First-principles data

When monoclinic K₃AgBr₃I (Cm) is calculated with DFT-PBEsol (remark: without LO-TO splitting), the highest-frequency Γ mode without LO–TO splitting is 158 cm^-1.
When tetragonal Sr₂P (I4₁/amd) is calculated with DFT-r2SCAN, the mean atomic volume is 41.1 Å^3/atom.
We ran SevenNet-0 (machine-learned potential) on cubic ordered Mg₀.₇₅Cd₀.₂₅O (P4̄3m) and found that its modulus of rigidity (Hill average) is 38.27 GPa, its VRH Young's modulus is 102.7 GPa, its c11 is 134.8 GPa, its c12 is 95.38 GPa, its c44 is 59.58 GPa and its ν_VRH is 0.342.
When tetragonal BaBe₂As₂ (I4/mmm) is calculated with r2SCANh, the theoretical minimum vertical band gap is 0.982 eV.
When tetragonal InPtPd₂ (P4/mmm) is calculated with DFT-r2SCAN, the ρ_ab (phonon-limited, 300 K) is 12.84 uOhm cm, the c-axis resistivity due to electron-phonon scattering at 300 K is 9.909 uOhm cm, the total EPC strength λ is 0.274 and the 300 K electron mean free path is 10.77 nm.
We ran PET-OMAD-S (machine-learned potential) on rhombohedral Pb₃Si₅Ge₈ (R3m) and found that its formation energy per atom is 0.19 eV atom⁻¹.
When tetragonal PtAg₅ (P4/mmm) is calculated with HSE12s, the theoretical band gap E_g is 0.00 eV.
When orthorhombic Cr₂FeAl (Pmmm) (biaxial ε_∥ = -1.2%, (001) plane) is calculated with SCAN+rVV10 (remark: doubtful), the electronic density of states near the Fermi level (within about 0.2 eV) is 0.386 states/eV per atom, the mean Fermi velocity ⟨v_F⟩ is 3.212 10⁵ m/s, the spin polarisation in the vicinity of the Fermi level is -33.61 %, the maximum spin magnetic moment on a single atom is 2.696 μB, the strain energy is 3.891 meV atom⁻¹ and the direction-averaged in-plane stress σ_ip (positive for tension) is -4.547 GPa.
When hexagonal MnNbAl (P6₃/mmc) (lattice parameters set to TiNbAl values) is calculated with DFT-PBEsol, the net magnetization is 0.79 μB/atom.
When orthorhombic Mg₂Sc₄Pd₃Zn₃ (Imm2) is calculated with r2SCAN+SOC, the electronic density of states near the Fermi level (within about 0.4 eV) is 0.545 states/eV per atom.
We ran DFT (LDA) on rhombohedral BaSrPdAl (R3m) and found that its electronic density of states near the Fermi level (within about 0.2 eV) is 0.952 states/eV per atom and its mean Fermi velocity ⟨v_F⟩ is 3.204 10⁵ m/s.
When Zr2AgAuZn2 (P-6m2) is calculated with WC, the electronic density of states near the Fermi level (within about 0.2 eV) is 0.576 states/eV per atom.
When NaPSe3 (C2/m) is calculated with DFT-PBEsol, the formation energy per atom is -0.42 eV atom⁻¹.
When tetragonal Zr₂TiCu (P4/mmm) is calculated with DFT-PBEsol, the c13 is 102.2 GPa, the c33 is 153.6 GPa, the c44 is 67.83 GPa, the Drude ħω_p (rms average over x, y and z) is 3.723 eV, the free-carrier plasma energy in the ab plane is 4.066 eV and the ħω_p,c is 2.919 eV.
When TiPt2Ag (I4/mmm) is calculated with DFT-HSE06, the c13 is 176.2 GPa, the c33 is 311.4 GPa, the c44 is 113.0 GPa, the ν_VRH is 0.321, the longitudinal wave velocity of the polycrystalline aggregate is 4.712 km s⁻¹ and the transverse wave speed c_T in a polycrystalline solid is 2.422 km s⁻¹.
When cubic Cs₂SrMnBr₆ (Fm3̄m) is calculated with MACE-MPA-0 (machine-learned potential), the mean atomic volume is 37.6 Å^3/atom.
We ran DFT-r2SCAN on tetragonal YOsGe₃ (I4mm) (remark: without LO-TO splitting) and found that its highest-frequency Γ mode without LO–TO splitting is 290 cm^-1.
We ran DFT-PBEsol on rhombohedral La₂FeZnO₆ (R3̄) (under an applied pressure of 15 GPa) (remark: without LO-TO splitting) and found that its highest-frequency Γ mode without LO–TO splitting is 768 cm^-1.
When trigonal TiHg₂Cu₃ (P3̄m1) is calculated with r2SCAN+SOC, the formation energy per atom is 0.06 eV atom⁻¹.
When orthorhombic W₃RhAl₄ (Cmmm) is calculated with DFT-HSE06, the theoretical band gap E_g is 0.00 eV.
We ran r2SCAN+SOC on tetragonal Cd₂HfZn₃ (P4/mmm) and found that its mean atomic volume is 17.6 Å^3/atom.
When tetragonal Sc₃Ru₂Si (P4/mmm) is calculated with PET-OMat-S (machine-learned potential), the formation energy per atom is -0.62 eV atom⁻¹.
We ran r2SCAN+rVV10 on tetragonal Ba₂IrAuN (P4/mmm) and found that its electronic density of states near the Fermi level (within about 0.2 eV) is 0.371 states/eV per atom.
We ran PET-OMAD-S (machine-learned potential) on KYTe2 (R-3m) and found that its elastic-constant Debye temperature T_D is 199.4 K.